When orthorhombic SnBi2AgSe5 in #36 is calculated with r2SCAN+rVV10, the avg. Bader charge (Ag) is 0.35 e, the avg. Bader charge (Bi) is 1.10 e, the avg. Bader charge (Sn) is 1.07 e and the avg. Bader charge (Se) is -0.72 e.